Calculations on a neutral vacant arsenic site (Va_As) (next to 2 Ni, 2 Pd and 3 Zr) in monoclinic As4Ni3PdZr3 (space group #6) (33-atom cell) with HSE06 yield a near-Fermi-level density of states (DOS, window half-width ≈ 0.4 eV) of 0.294 states/eV per atom.
With PET-MAD-S 1.6+D3(BJ) (machine-learned potential), we obtain for Ga8SeS7 (space group Cm) a bulk modulus B of 38 GPa.
With HSE06, we obtain for RbNaCdTe2 (space group Cccm) a computed bandgap energy of 2.3 eV.
With r2SCAN, we obtain for monoclinic AlAsGa2In3N5 (space group #8) a crystal density of 6.075 g/cm3, a mean NN distance of 2.054 angstrom, an a of 13.11 angstrom, a cell parameter along the b axis of 3.425 angstrom, a lattice parameter c of 8.336 angstrom and an angle β between the conventional lattice vectors a and c of 106.7 deg.
With PBEsol, we obtain for monoclinic Ge2IrPt(010) (space group #11) (5.5 Å film) a surface energy per unit area of 1.7 J/m².
Calculations on the (010) surface of Ag2CrGaF8 (space group Cmmm) (11.4 Å film) with HSE06 yield an electron affinity χ of 4.0 eV.
Calculations on the (10-10) surface of Hf6VAs2 (space group P-62m) (12.7 Å film) with PBEsol yield a WF of 3.8 eV.
Calculations on cubic AgAuSn (space group #216) with SevenNet-l3i5 (machine-learned potential) yield a V/N of 23 Å³ per atom.